First-principles data

Zn2GaPN4 (space group I-4, #82) / r²SCAN / maximum longitudinal piezoelectric stress coefficient: 0.55 C/m² / effective d33 along the optimum direction: 1.9 pC/N / maximum shear piezoelectric coefficient d: 3.4 pC/N / hydrostatic piezoelectric strain coefficient (magnitude): 0.0 pC/N / maximum g33 over all directions: 20.7 mV m/N / maximum thickness-mode electromechanical coupling coefficient k_t²: 0.9 %
CuAuGa2O4 (space group P-6m2, #187) / r²SCAN / maximum longitudinal piezoelectric stress coefficient: 0.05 C/m² / effective d33 along the optimum direction: 0.3 pC/N / maximum shear piezoelectric coefficient d: 0.6 pC/N / hydrostatic piezoelectric strain coefficient (magnitude): 0.0 pC/N / maximum g33 over all directions: 2.8 mV m/N / maximum thickness-mode electromechanical coupling coefficient k_t²: 0.0 %
CuMnGaS3 (space group Cm, #8) / r²SCAN and HSE06 / maximum longitudinal piezoelectric stress coefficient: 0.20 C/m² / effective d33 along the optimum direction: 2.3 pC/N / maximum shear piezoelectric coefficient d: 4.6 pC/N / hydrostatic piezoelectric strain coefficient (magnitude): 0.8 pC/N / maximum g33 over all directions: 31.5 mV m/N / maximum thickness-mode electromechanical coupling coefficient k_t²: 0.4 %
Ag3TaSe3S (space group R3m) / r²SCAN+rVV10 and r²SCAN / maximum longitudinal piezoelectric stress coefficient: 0.07 C/m² / effective d33 along the optimum direction: 5.0 pC/N / maximum shear piezoelectric coefficient d: 8.6 pC/N / hydrostatic piezoelectric strain coefficient (magnitude): 0.2 pC/N / maximum g33 over all directions: 102 mV m/N / maximum thickness-mode electromechanical coupling coefficient k_t²: 0.3 %